Calculated properties

Q: What does LAK give for a neutral Al-on-Pt antisite defect in CaPtPdAl₂ (space group P4/nmm) (40-atom cell)?
A: The DOS within ~0.4 eV of E_F is 0.443 states/eV per atom.